Simulation summary

When L12 AgPt3 (-3% uniaxial strain parallel to [001]) is calculated with DFT-r2SCAN, the theoretical energy band gap is 0.00 eV.

We ran RPBE on SnZnTe2 in R-3m (1 GPa) and found that its theoretical energy band gap is 0.00 eV.

When Pb6SSe2Te3 in C2/m ((001)-plane biaxial strain: +2.4%) is calculated with DFT (LDA), the theoretical energy band gap is 0.22 eV.

When 2H-CuGaO2 ((0001)-plane biaxial strain: -0.5%) is calculated with HSE06+D3(BJ), the theoretical energy band gap is 2.25 eV. Experimentally, unstrained CuGaO2 (delafossite) has an optical gap of 3.6 eV (direct absorption edge).

We ran B3PW91 on S in P3121 and found that its theoretical energy band gap is 2.73 eV. In experiments on S (orthorhombic, Fddd), the band gap is 2.6 eV.

We ran DFT (LDA) on CoAg3Cu2Sn6 in P-3m1 (+2% uniaxial strain parallel to [11-20]) and found that its theoretical energy band gap is 0.00 eV.

When dolomite-type MgCdC2O6 in R-3 (+5.4% shear strain between [1-100] and [0001]) is calculated with HSE06@PBE, the theoretical energy band gap is 5.33 eV.

We ran DFT-PBE on ordered Sn0.125Si0.875C in R3m (-1% uniaxial strain parallel to [11-20]) and found that its theoretical energy band gap is 0.26 eV.

We ran rev-vdW-DF2 on ThZn2 in P6/mmm (shear strain of +3.6% between the [1-100] and [11-20] directions) and found that its theoretical energy band gap is 0.00 eV.

When Li3AlGa2S3Se3 in Cm (lattice fixed to that of In3AlGa2S3Se3) is calculated with r2SCAN+D3(BJ), the theoretical energy band gap is 1.51 eV.

When Mg2CdCaO4 in Cm is calculated with DFT-PBEsol, the theoretical energy band gap is 1.78 eV.

When TaNbS5 in Cm is calculated with HSE06@PBE, the theoretical energy band gap is 1.22 eV.

We ran DFT-PBE on zinc-blende LiCl and found that its theoretical energy band gap is 5.95 eV. When LiCl (phase not stated) is measured, the band gap is 9.4 eV (minimum gap).

When TiPBr in P3m1 (-1.5% (0001) biaxial strain, out-of-plane dimension fixed) is calculated with DFT (LDA), the theoretical energy band gap is 0.95 eV.

We ran DFT-PBE on CaMgAsCl in Pmm2 and found that its theoretical energy band gap is 0.00 eV.

When Li2WO4 in Fd-3m (-2.4% biaxial strain in the (001) plane) is calculated with revPBE, the theoretical energy band gap is 4.61 eV. As measured, unstrained Li2WO4 (R-3) has an optical gap of 4.1 eV (direct allowed Tauc fit, UV-Vis Kubelka-Munk Tauc plot).